[DFT-r2SCAN] beta-gallia in C2/m, monoclinic, Te_O, on the O site with 3 Ga neighbours at a mean 1.91 Å, net spin 0 μB at charge +4 and 1 μB at charge +3 (remark: the same atoms are lower as another defect; a lower electronic state was found; one charge is never the lowest (negative U); such values missed their lab check): relaxation energy (charge +4, from the geometry of charge +3) = 1.59 eV
[harmonic transition-state theory on rev-vdW-DF2] surface reaction AlI2* + CuI* ⟶ AlI3* + Cu* on the Al-terminated (001) slab of θ-phase CuAl2 (remark: this method missed its lab check on barriers; the saddle is only one stage's, and another may be higher; DFT didn't follow the whole path): log10 of the forward rate constant in s⁻¹ (200 °C, per site at unit coverages) = 6.7, log10 of the forward rate constant in s⁻¹ (300 °C, per site at unit coverages) = 7.7, log10 of the forward rate constant in s⁻¹ (400 °C, per site at unit coverages) = 8.4
[PBE0-D3(BJ)/SMD//B3LYP-D4] aqueous reaction of the OH⁻ ion with Y(OH)2(H2O)–OSi(OH)3 (a molecular model of yttrium silicate) to cleave the Y–O linkage, 3 further explicit waters, etchant at 1 mol/L, hydrolysis (remark: this method missed its lab check; includes the metal's uptake of water; the metal may hold too few waters; forms with a further bridge, which can be much lower, were left out): Gibbs energy of the reactant complex relative to the separated reactants (25 °C) = -47.4 kJ/mol, Gibbs energy of the transition state relative to the separated reactants (Y-O breaks, 25 °C) = -22.9 kJ/mol, Gibbs energy of the product complex relative to the separated reactants (25 °C) = -27.2 kJ/mol
[RPBE//rev-vdW-DF2] Ir(PF3)3 adsorbed on Ir(111) (remark: the same calculation in rev-vdW-DF2 missed its lab check; some starts fell apart, so it may be short-lived): formation energy (against Ir(s), HF(g), PH3(g) and H2(g)) = -5.23 eV
[RPBE ΔSCF on r2SCAN+rVV10 geometries] clean Ru(0001), surface Ru atom (bonded to 9 Ru, and to C of the adsorbate; level with the adsorbate-free surface's top heavy atom) beside intact adsorbed 3-hexyne, coverage 0.99 per nm² (remark: its lab check passed, but had no case like this): core-level Ru 3d5/2 binding energy (from the Fermi level, calibrated to one measured line) = 279.77 eV, core-level Ru 3d5/2 binding-energy shift (relative to the substrate's own line) = -0.23 eV
[r2SCAN+rVV10] wz-AlN:Mg,Ta with 16.7% Mg and 8.33% Ta as percentages of all cation sites, (0001) film at -3% biaxial strain, one quasi-random Al36Mg8Ta4N48 cell, uniform polarization reversal through the layered hexagonal structure (remark: not checked against measurements): switching barrier = 564.7 meV per formula unit, energy of the reversed state relative to the start, with the dopants left in place = 6.3 meV per formula unit, spontaneous polarization (half the charge switched along c) = 142.6 μC/cm²
[scalar-relativistic MP2] pair of neutral F and Lu atoms in vacuum, lowest electronic state found, spin-unrestricted (remark: unlike r2SCAN's): net number of unpaired spins (0.45 Å apart) = 2, net number of unpaired spins (0.5 Å apart) = 2, net number of unpaired spins (0.6 Å apart) = 2, net number of unpaired spins (0.7 Å apart) = 2
[rev-vdW-DF2 + harmonic transition-state theory] outward diffusion of N at the Al-terminated RuAl(100) surface, 1.4 N atoms/nm², from its most stable site 2.15 to 4.3 Å deep to that up to 2.15 Å deep (remark: not checked against measurements): log10 of the rate constant in s⁻¹ (200 °C) = -13.0, log10 of the rate constant in s⁻¹ (300 °C) = -8.4, log10 of the rate constant in s⁻¹ (400 °C) = -5.2
[LAK with a full core hole on r2SCAN geometries] amorphous In-Ga-Zn oxide (In:Ga:Zn = 4:1:1), O atom (neighbours In at 2.00 Å (which has 5 O), In at 2.06 Å (6 O), In at 2.19 Å (5 O)), defect-free, quenched sample 3, 1 eV broadening, energy scale calibrated to ZnO's measured peak (remark: such values missed their lab check; a learned potential made the glass): onset of the O K-edge absorption (where the cross-section reaches 0.25 Mb) = 531.02 eV, centroid of the O K-edge absorption (over 528 to 548 eV) = 538.50 eV, peak energy of the O K-edge absorption (1st of 5 peaks) = 532.5 eV, peak energy of the O K-edge absorption (2nd of 5 peaks) = 535.9 eV, peak energy of the O K-edge absorption (3rd of 5 peaks) = 539.3 eV, peak energy of the O K-edge absorption (4th of 5 peaks) = 542.6 eV
[r2SCAN+rVV10] clean Pt(111), reaction Ru(tmm)(CO)3 → C7H5O3Ru* + H* (by C-H scission; Ru(tmm)(CO)3 = tricarbonyl(trimethylenemethane)ruthenium) at a full inhibitor layer of butanethiol (bound by BuSH → C4H9S* + ½ H2; 5.4 per nm²), less one molecule per cell,, 1.67 nm² cell (remark: not checked against measurements; an unconfirmed saddle): transition-state energy (relative to the separated reactants) = 0.73 eV, activation barrier (from the adsorbed state) = 1.30 eV, shift of the transition-state energy by the inhibitor (inhibited less uninhibited surface, each at its best site) = 3.76 eV
[PBEsol on r2SCAN geometries] VN in P-6m2, Cu migration by the vacancy mechanism, on V's site, paired with a vacancy of V, rich limits set by the pure elements or spontaneous vacancies, ignoring other compounds (remark: the same calculation in r2SCAN missed its lab check; a structure wasn't relaxed in its final electronic state; diffusion in real samples may be far faster): activation energy of diffusion with equilibrium vacancies (V-rich) = 6.87 eV, activation energy of diffusion with equilibrium vacancies (N-rich) = 4.11 eV
[transition-state theory on optB88-vdW//r2SCAN+rVV10] amorphous Ta2O5 surface bearing 4.7 OH groups per nm², HfCl4 adsorbed on a full inhibitor layer of bis(dimethylamino)dimethylsilane (bound by SiMe2(NMe2)2 + H* → SiC4H12N* + C2H7N; 3.1 per nm²), 1.27 nm² cell (remark: not checked against measurements; one patch of a glass that a learned potential made; the slab has a lower form; with estimated vibrations): log10 of the rate constant of molecular desorption in s⁻¹ (150 °C) = 10.8, log10 of the rate constant of molecular desorption in s⁻¹ (250 °C) = 11.9, log10 of the rate constant of molecular desorption in s⁻¹ (350 °C) = 12.6
[B3LYP-D4/C-PCM] first transition state in the aqueous cleavage of the Si-Si bond of SiH(OH)-Si on an edge of a ten-atom cage cut from silicon and capped with H, as on a (100) face (a cluster model of silicon) by water, 3 further explicit waters, in pure water, direct path with no adduct; at this point: Si-O forms, Si-Si breaks and 2 H transfers: Si-Si distance (bond to the leaving group) = 3.283 Å, magnitude of the imaginary frequency = 389 cm-1, Si-O distance (forming bond) = 1.701 Å, angle between the forming bond and the bond to the leaving group = 176 degrees
[DFT-r2SCAN] InGaZnO4 (amorphous), Ga atom (bonded to 4 O; 3.72 Å from the defect) at interstitial H (charge -1; as a hydroxyl; nearest metals Ga at 2.6 Å, Zn at 2.6 Å, Zn at 2.7 Å, In at 3.0 Å and Ga at 3.2 Å) (remark: not checked against measurements; a learned potential made the glass; it may ionize in a larger cell; metals trap two of the electrons, and in HSE06 such forms are almost never as stable as charge +1; includes a lasting rearrangement of the glass; without the cell's charged background, about 0.2 eV higher per unit of positive charge; with the core hole its sign may differ): initial-state Ga 1s binding-energy shift (relative to its element's mean in the defect-free film) = -0.07 eV, initial-state Ga 1s binding-energy shift (relative to the same atom without the defect) = 0.00 eV
[DFT (LDA)] monoclinic (P21/c) ZrO2 with Ga on 3.12% of the cation sites and Ta on 3.12% of the cation sites, stress-free, one quasi-random Zr30GaTaO64 cell: mean static permittivity (at fixed strain) = 19.8, lowest principal static permittivity (at fixed strain) = 16.2, middle principal static permittivity (at fixed strain) = 20.7, highest principal static permittivity (at fixed strain) = 22.5
[DFT-HSE06] bixbyite In2O3 in Ia-3, Sn on In's site next to a vacancy of In, charge -1, spin 1/2, on the In site with 6 O at a mean 2.18 Å and the In site with 6 O at a mean 2.19 Å, about C1 symmetry, nucleus: In with 6 O at 2.08 to 2.28 Å, 2.28 Å from the atom with the most spin (remark: this charge is never the stable one; the isotropic part lacks core polarization): isotropic ¹¹⁵In hyperfine coupling a = -120 MHz, axial ¹¹⁵In hyperfine coupling b (A∥ = a + 2b) = -1.29 MHz
[scalar-relativistic PBE0] pair of neutral Ar and Tc atoms in vacuum, lowest electronic state found, relative to the separate atoms (remark: not checked against measurements): interaction energy (2 Å apart) = 2.594 eV, interaction energy (2.2 Å apart) = 1.281 eV, interaction energy (2.4 Å apart) = 0.650 eV, interaction energy (2.6 Å apart) = 0.344 eV, interaction energy (2.8 Å apart) = 0.189 eV, interaction energy (3 Å apart) = 0.105 eV
[rev-vdW-DF2//r2SCAN+rVV10] monoclinic ZrO2(-111), hydroxylated (4.5 bridging OH per nm²), reaction C5H7O2* + H* → Hacac at a full inhibitor layer of acetylacetone (enol) (bound by Hacac + OH* → C5H7O2* + H2O; 3.0 per nm²), 1.33 nm² cell (remark: r2SCAN+rVV10 missed its lab check on layers' densities and losses): reaction energy (to the separated products) = 1.96 eV
[r2SCAN+rVV10] SiOCH model surface of methylated a-SiO2 (2.8 Si-CH3/nm², 1.4 OH/nm²), full inhibitor layer of (diethylamino)trimethylsilane (bound by SiMe3(NEt2) + H* → SiC3H9* + C4H11N), 1.45 nm² cell, 0.7 molecules per nm² (remark: another form might fill its gaps; one patch of a glass that a learned potential made; the slab may have a lower form): fraction of the surface covered by the molecules' van der Waals spheres = 0.22, diameter of the widest opening = 10.1 Å, mean height of the molecules' top atoms above the surface = 3.5 Å
[rev-vdW-DF2//r2SCAN+rVV10] amorphous Al2O3 surface bearing 7.2 OH groups per nm², reaction O-H* + Ru(C6H6)(chd) → O-Ru(C6H6)(chd·H)* (Ru(C6H6)(chd) = (benzene)(1,3-cyclohexadiene)ruthenium), 1.11 nm² cell (remark: not checked against measurements; one patch of a glass that a learned potential made; other bonds change too; the slab has a lower form): reaction energy (from the separated reactants to the adsorbed products) = -0.66 eV
[DFT-r2SCAN] amorphous oxide with a metal composition of In:Ga:Zn = 3:1:1, hydroxyl's O at an O vacancy holding two H (charge +2) (remark: such values missed their lab check; a learned potential made the glass): size of the quadrupole coupling C_Q of ¹⁷O (mean over 4 sites) = 5.45 MHz, size of the quadrupole coupling C_Q of ¹⁷O (lowest of 4 sites) = 4.66 MHz, size of the quadrupole coupling C_Q of ¹⁷O (highest of 4 sites) = 6.08 MHz, scatter (1σ) of the size of the quadrupole coupling C_Q of ¹⁷O (over 4 sites) = 0.71 MHz
[transition-state theory on rev-vdW-DF2//r2SCAN+rVV10] amorphous HfO2 surface bearing 6.7 OH groups per nm², reaction [CH3O3S]* + Hf(NMe2)4 → NMe2* + [CH3O3S]Hf(NMe2)3* (Hf(NMe2)4 = tetrakis(dimethylamido)hafnium) at a full inhibitor layer of methanesulfonic acid (bound by MeSO3H + OH* → CH3SO3* + H2O; 4.2 per nm²), less one molecule per cell,, 1.19 nm² cell, gas at 10 Pa (remark: not checked against measurements; from a constrained structure, not a true saddle; in the adsorbed product the ligand only bridges to the surface; one patch of a glass that a learned potential made; the product can fall back, so it assumes a further step that takes 1 s; the reference layer relaxed to a lower form; with estimated vibrations): log10 of the net rate per site in s⁻¹, ignoring competing reactions (150 °C) = -19.0, log10 of the net rate per site in s⁻¹, ignoring competing reactions (250 °C) = -19.3, log10 of the net rate per site in s⁻¹, ignoring competing reactions (350 °C) = -19.6
[r2SCAN+rVV10//rev-vdW-DF2] the reaction HCO* → CO* + H* on Al/Ir-terminated IrAl(110) (remark: the same calculation in rev-vdW-DF2 missed its lab check): activation barrier from the adsorbed reactant = 0.89 eV
[rev-vdW-DF2] SiFN(CH3)2* → N(CH3)2* + SiF* on Ru/Si-terminated RuSi(110) with the CsCl structure: N-Si distance in the transition state (breaking bond) = 3.12 Å, magnitude of the transition state's imaginary frequency (rigid slab) = 16 cm-1, net Bader charge on the adsorbate in the transition state = -0.25 e, zero-point correction to the forward barrier = -0.05 eV
[r2SCAN + a Boltzmann size-effect model] LiBi in P4/mmm, (100) top surface, current in that plane and perpendicular to [010], single crystal with fully diffuse surfaces (remark: not checked against measurements; its bulk resistivity comes from a calculation that missed its lab check): square-wire resistivity at 295 K (5 nm wide) = 51.6 μΩ cm, square-wire resistivity at 295 K (10 nm wide) = 36.4 μΩ cm, square-wire resistivity at 295 K (20 nm wide) = 28.9 μΩ cm
[ωB97M-V//ωB97X-D3(BJ)] gas-phase dissociative ionization e⁻ + MoCl(NCMe)2 → MoCl(NCMe)⁺ + MeCN + 2 e⁻, NCMe: acetonitrile (remark: not checked against measurements): thermochemical threshold energy at 0 K = 7.02 eV
[HSE06 + transition-state theory with r2SCAN prefactors] H_i defect in amorphous In-Ga-Zn oxide, cation ratio In:Ga:Zn = 2:1:1, 171-atom sample no. 8 (remark: a learned potential made the glass; the activation energy is too high, to judge by measurements): log10 of the defect's diffusivity in cm²/s (charge +1, at 100 °C) = -23.1, log10 of the defect's diffusivity in cm²/s (charge +1, at 200 °C) = -18.4, log10 of the defect's diffusivity in cm²/s (charge +1, at 300 °C) = -15.4, log10 of the defect's diffusivity in cm²/s (charge +1, at 400 °C) = -13.3
[HSE06 on r2SCAN geometries] amorphous In-Ga-Zn oxide (In:Ga:Zn = 10:1:1), In atom (bonded to 6 O; 3.11 Å from the defect) at interstitial H (charge +1; as a hydroxyl; nearest metals In at 2.5 Å, In at 2.6 Å, In at 2.7 Å, In at 2.9 Å and In at 3.1 Å) (remark: such values missed their lab check, which had only other elements; a learned potential made the glass; includes a lasting rearrangement of the glass): quadrupole coupling C_Q of ¹¹⁵In = -222 MHz
[TASK on r2SCAN geometries] 3C-SiC (F-43m) with As on 6.25% of the C sites (3.0×10²¹ cm⁻³), periodic array of neutral dopants, at the undoped r2SCAN lattice, no spin-orbit coupling (remark: not checked against measurements): Fermi level above the conduction band edge (undoped host with as many electrons in rigid bands) = 1.031 eV, density of states at the Fermi level (undoped host with as many electrons in rigid bands) = 5.2e+21 per eV per cm³
[harmonic transition-state theory on rev-vdW-DF2] the reaction SiCl2F* → SiCl2* + F* on Si-terminated Mo3Si(110) (remark: this method missed its lab check on barriers): log10 of the forward rate constant in s⁻¹ (200 °C) = 6.0, log10 of the forward rate constant in s⁻¹ (300 °C) = 7.3, log10 of the forward rate constant in s⁻¹ (400 °C) = 8.1, log10 of the backward rate constant in s⁻¹ (300 °C, per site at unit coverages) = 9.7
[r2SCAN+rVV10] SrRuO3/t-BaTiO3 (P4mm)/SrRuO3 (001) junction with RuO2-terminated electrodes at zero bias (short circuit), 17 cation planes thick, ending in BaO, cubic perovskite SrRuO3 strained to fit the film, abrupt single-domain model, with Sr in place of all the outermost cations at its top interface, polarized away from the top interface (remark: not checked against measurements): out-of-plane zero-field polarization of the structure in the film's middle = 20.0 μC/cm², out-of-plane strain in the film's middle (relative to the bulk at the same in-plane lattice) = -1.1 %, mean out-of-plane polar cation-anion offset in the bulk = 0.14 Å
[r2SCAN-D4/SMD//B3LYP-D4 with no outer waters and a literature proton hydration energy] aqueous equilibrium [Fe(C2H9N2)(OH)(H2O)4]³⁺ ⇌ [Fe(C2H8N2)(OH)(H2O)3]²⁺ + H2O + H⁺, ligand, in any protonation state: ethylenediamine (remark: the same calculation in ωB97M-V/SMD missed its lab check; the method's mean absolute error on like measurements is 4.0 log units): pKa at 25 °C = -1.4